First-principles data

With DFT-r2SCAN, we obtain for AgH4F5 (I4_1/a) a distance between the nearest hydrogen and fluorine atoms of 0.97 Å and a distance between the nearest silver and fluorine atoms of 2.56 Å.